Simulation summary

PtAu7In2 [C2/m], no spin; r²SCAN; ΔH_f -0.15 eV per atom
orthorhombic Ag2Cl4Fe [Cmmm]; r²SCAN+rVV10; ΔH_f -0.85 eV per atom
monoclinic calcium metaborate [Cc]; GGA-PBE; ΔH_f -2.65 eV per atom [expt.: CaB2O4 (Pbcn): formation enthalpy -2030.9 kJ/mol (single crystal, 298 K)]
orthorhombic bismuth oxyfluoride [Pnma]; r²SCAN+rVV10; ΔH_f -2.00 eV per atom
rhombohedral F15Ni2Pd3Rb5 [R-3m]; r²SCAN+U; ΔH_f -2.35 eV per atom
cubic RuSSe [P213]; r²SCAN; ΔH_f -0.59 eV per atom
tetragonal Ag2PdRhZn4 [P4/mmm]; r²SCAN; ΔH_f -0.30 eV per atom
rhombohedral ClHLa [R-3m]; rev-vdW-DF2; ΔH_f -1.53 eV per atom